Simulation summary

[r²SCAN+rVV10] a shorted capacitor of polar (Pca21) Hf0.5Zr0.5O2 (001) between RuAl(110) electrodes, 8 cation planes thick, ordered alloy, CsCl-type RuAl strained to fit the film, abrupt single-domain model, polarization counted from cubic fluorite, with 1/2 H added for each outermost cation at its top interface, polarized away from the top interface, at the interface that the polarization points toward (remark: not checked against measurements; the film reconstructed here): areal density of contacts from the film's Zr to the electrode's Al = 6.3 per nm², shortest length of contacts from the film's Zr to the electrode's Al = 2.80 Å, mean length of contacts from the film's Zr to the electrode's Al = 3.04 Å, areal density of contacts from the film's Hf to the electrode's Al = 6.3 per nm², shortest length of contacts from the film's Hf to the electrode's Al = 2.81 Å, mean length of contacts from the film's Hf to the electrode's Al = 3.18 Å